{"formula": "bare Ru(0001)", "case": "reaction Mo(MeCp)(CO)2(NO) → Mo(MeCp)(CO)(NO)* + CO* (Mo(MeCp)(CO)2(NO) = dicarbonyl(methylcyclopentadienyl)(nitrosyl)molybdenum), 1.01 nm² cell", "xc": "rev-vdW-DF2//r²SCAN+rVV10", "remark": "not checked against measurements", "reaction energy with the products still adsorbed and the surface annealed, referenced to the separated reactants [eV]": -4.68}
{"formula": "oxygen vacancy with 2 incorporated hydrogen atoms near the interface of amorphous Al₂O₃ on amorphous SiO₂", "case": "distance from interface 1 into the amorphous Al₂O₃: 0.6 Å", "xc": "r²SCAN", "remark": "one site in one model; a lower structure may be missing; the passivant doesn't stay bonded at the defect; includes a wider rearrangement of the stack; an unsure charge correction; its depth differs with its charge; not checked against measurements", "energy required to remove 2 H as free atoms, with EF at the VBM of amorphous Al₂O₃ [eV]": 7.75}
{"formula": "surface reaction WF(ads) + H(ads) → W(ads) + HF(ads) on W(110)", "xc": "optB88-vdW//rev-vdW-DF2", "remark": "the same calculation in rev-vdW-DF2 missed its lab check; probably too high; only an estimate, as no saddle converged", "reaction barrier referenced to the separately adsorbed reactants [eV]": 2.38}
{"formula": "trigonal diniobium nitride (Nb₂N)", "sg": "#162", "case": "vacancy-mediated Ni diffusion, substitutional on the Nb site, paired with a Nb vacancy, chemical potentials limited by the elemental phases or spontaneous vacancy formation, competing compounds neglected", "xc": "PBEsol on r²SCAN geometries", "remark": "the same calculation in r2SCAN missed its lab check; diffusion in real samples may be far faster", "activation energy of diffusion with equilibrium vacancies, Nb-rich [eV]": 5.75, "activation energy of diffusion with equilibrium vacancies, N-rich [eV]": 4.14}